Sc4Ir2In in R-3m, rhombohedral, neutral In vacancy, 49 atoms per supercell, pure elements as reference | MACE-MPA-0 (machine-learned potential) | formation energy 0.80 eV
CoCu6Al in R-3m, (11-20) surface, 6.0 Å film | DFT-r2SCAN | E_surf 1.65 J/m2